DFT results

Task: estimate the r2SCAN result for a (11-20)-oriented Mn₄GaC₂As surface (P-6m2) (thickness t = 7.3 Å) (remark: doubtful: it includes the strain energy of another functional's geometry).
Answer: surface energy 1.59 J/m²

Task: estimate the MEAM (force field) result for a (110)-oriented Pt₄Ni surface (I4/m) (thickness t = 12.9 Å).
Answer: surface energy 2.46 J/m²

Task: estimate the HSE06 result for a (10-11)-oriented Co₂AgSn₄ surface (R-3m) (thickness t = 7.1 Å) (remark: doubtful: it includes the strain energy of another functional's geometry).
Answer: surface energy 0.96 J/m²

Q: What does LDA give for a (110)-oriented trivanadium tetrasulfide surface (C2/m) (thickness t = 6.1 Å) (remark: not the ground state; doubtful: it includes the strain energy of another functional's geometry)?
A: The surface energy is 1.30 J/m².

Q: What does r2SCAN give for a (100)-oriented HgTlCl surface (P4/nmm) (thickness t = 8.7 Å)?
A: The surface energy is 0.19 J/m².

Task: estimate the HSE12s result for the (110) surface of Pd5Zn4Al (P4/mmm) (6.6 Å film) (remark: doubtful: it includes the strain energy of another functional's geometry).
Answer: surface energy 1.22 J/m²

Task: estimate the PBEsol result for the (110) surface of CoFe (Pm-3m) (7.9 Å film).
Answer: surface energy 2.63 J/m²

Q: What does PBEsol give for a (110)-oriented Y₃Cu₄Zn₂ surface (C2/m) (thickness t = 3.9 Å)?
A: The surface energy is 1.46 J/m².

Task: estimate the HSE06 result for a (110)-oriented Ti₂Nb₃N₅ surface (I4/mmm) (thickness t = 4.3 Å) (remark: doubtful: it includes the strain energy of another functional's geometry).
Answer: surface energy 1.29 J/m²

Q: What does PET-MAD-S 1.6 (machine-learned potential) give for a (10-10)-oriented CaC₆ surface (R-3m) (thickness t = 5.0 Å)?
A: The surface energy is 2.48 J/m².

Q: What does HSE06 give for a (11-20)-oriented Mn₄AuC₂As surface (P-6m2) (thickness t = 7.4 Å) (remark: doubtful: it includes the strain energy of another functional's geometry)?
A: The surface energy is 1.06 J/m².

Q: What does PBEsol give for a (001)-oriented Mg₃ZnAl surface (C2/m) (thickness t = 8.3 Å)?
A: The surface energy is 0.89 J/m².